Computed values

[DFT-r2SCAN] gallium arsenide in F-43m, No. 216, oxygen on the arsenic sublattice at the As-core 90° Shockley partial dislocation, Burgers vector 1/6⟨112⟩, line along ⟨110⟩, glide plane (111), core structure: glide set, with the double-period reconstruction, one defect per 16.0 Å of line (remark: not checked against measurements; includes the potential of a charged line, which depends on the cell): charge transition level ε(-1/-2) at the dislocation core, relative to the bulk VBM = 0.63 eV, charge transition level ε(-2/-3) at the dislocation core, relative to the bulk VBM = 0.73 eV